Simulation summary

1. Cs<sub>4</sub>TlBr<sub>5</sub> (I4), biaxially strained by +1% in the (001) plane: DFT-r2SCAN lattice constant a 11.45 Å, unit cell dimension c 7.233 Å, D<sub>calc</sub> 3.974 g/cm³, average nearest-neighbor distance ⟨d<sub>NN</sub>⟩ 3.460 Å, minimum first-shell coordination distance d<sub>min</sub> of Cs 3.615 Å, largest Cs–ligand distance in the first coordination shell 3.769 Å
2. Nb<sub>8</sub>Cu<sub>2</sub>AlIn (P422): DFT-PBEsol computed E<sub>g</sub> 0.0 eV